compound & space group & case & theory & remark & result \\
\hline
CSi9 & R3m, No. 160 & - & HSE06 & - & volume 18.1 Å³/atom \\
Cu2GaBTe4 & I-4, No. 82 & +0.5% [100] uniaxial strain & PBEsol & - & calculated bandgap 0.74 eV \\
Ru2CoAl4 & R-3m, No. 166 & - & optPBE-vdW & - & enthalpy of formation -0.50 eV per atom \\
Au2AlGaS4 & I-4, No. 82 & - & r2SCAN & - & enthalpy of formation -0.60 eV per atom \\
ScInN2 & R3m, No. 160 & - & PET-MAD-S 1.6+D3(BJ) (machine-learned potential) & - & Hill shear modulus 47.28 GPa; VRH Young's modulus 127.4 GPa; C11 226.1 GPa; C12 106.8 GPa; C13 86.13 GPa; C33 238.9 GPa \\
FeNi7 & Fm-3m, No. 225 & - & OFR2 & doubtful: it includes the strain energy of another functional's geometry & enthalpy of formation -0.03 eV per atom \\
Hg2Cd2Se3Te & Pm & +0.75% biaxial strain in the (100) plane & Stillinger-Weber (force field) & - & lowest zone-center optical phonon frequency (negative if imaginary) 51.18 1/cm \\
InAl5As3Sb3 & P3m1 & - & PBEsol & - & calculated bandgap 0.33 eV \\